Compound	Space group	Case	experiment	Theory	Result
AlI2Pd4Ti	Imm2	-	-	PBE+D3(BJ)	lattice constant a 3.852 Å; lattice constant b 4.053 Å; lattice constant c 20.49 Å; density 7.831 g/cm³; mean distance to the nearest neighbour 2.649 Å; shortest distance from Pd to its first shell of neighbours 2.523 Å
In2Ga3AlSb6	Cm	-	-	PBE	lattice constant a 23.37 Å; lattice constant b 4.494 Å; lattice constant c 7.799 Å; density 5.143 g/cm³; mean distance to the nearest neighbour 2.720 Å; β of the conventional cell 109.4 °
HfTiGe2	Amm2	+3% biaxial strain in the (001) plane	-	PBEsol	lattice constant a 7.684 Å; lattice constant b 3.913 Å; lattice constant c 4.579 Å; density 8.964 g/cm³; mean distance to the nearest neighbour 2.712 Å; shortest distance from Ti to its first shell of neighbours 2.679 Å
Dy10FeGa3	P63/mmc	-	-	PBE	lattice constant a 9.465 Å; lattice constant c 9.436 Å
ordered GeHf0.5Zr0.5O3	P4/mmm	10 GPa	-	PBEsol	lattice constant a 5.658 Å; lattice constant c 4.001 Å; density 6.624 g/cm³; mean distance to the nearest neighbour 2.162 Å; mean distance from the Ge site to its 12 nearest neighbours 2.829 Å
Ge3O6S	Cmcm	1 GPa	-	rev-vdW-DF2	lattice constant a 9.767 Å; lattice constant b 10.82 Å; lattice constant c 5.480 Å; density 3.966 g/cm³; mean distance to the nearest neighbour 1.763 Å; shortest distance from Ge to its first shell of neighbours 1.994 Å
Si2TaV	Pmmm	10 GPa	-	LDA	lattice constant a 3.302 Å; lattice constant b 3.736 Å; lattice constant c 4.281 Å; density 9.058 g/cm³; mean distance to the nearest neighbour 2.493 Å; shortest distance from V to its first shell of neighbours 2.493 Å
rutile O2Sn	-	uniaxially strained by -1.5% along [001]	unstrained O2Sn (P42/mnm): a = 4.74 Å; unstrained O2Sn (cassiterite, P42/mnm): density = 6.95 g/cm³ (single crystal)	PBE	lattice constant a 4.859 Å; lattice constant c 3.194 Å; density 6.638 g/cm³; mean distance to the nearest neighbour 2.080 Å; shortest distance from O to its first shell of neighbours 2.080 Å; longest distance from O to its first shell of neighbours 2.103 Å